Simulation summary

Calculations on an In(001)/t-HfO2(001) junction with r²SCAN+rVV10 (remark: this method failed a lab check: work of separation) yield a work of separation of 0.391 J/m².